r2SCAN meta-GGA run on BaPtGa3 (#107) finished: unscreened Drude plasma energy = 5.14 eV, minimum Drude plasma frequency over polarization directions = 4.12 eV, position of the lowest plasmon resonance = 11.97 eV, negative of the ratio of the real to the imaginary part of the permittivity at 633 nm = 0.82, solar absorptivity of the opaque material = 35 %, luminous transmittance of a 10 nm thick film = 30 %
r2SCAN meta-GGA run on LaCuSi3 (#65) finished: occupation n_5d per La atom = 2.5, normalized first moment of the occupied La 5d projected density of states about EF = -3.05 eV, occupation n_4f per La atom = 0.2, normalized first moment of the occupied La 4f projected density of states about EF = -2.21 eV, occupation n_3d per Cu atom = 9.6, normalized first moment of the occupied Cu 3d projected density of states about EF = -4.42 eV